At the r2SCAN meta-GGA level, Mg4In (I4/m, no. 87) shows a ΔE_f of -0.1 eV per atom.
According to r2SCAN meta-GGA, Mn4CuGa2 (I4/mmm, no. 139) has a ΔE_f of -0.1 eV per atom.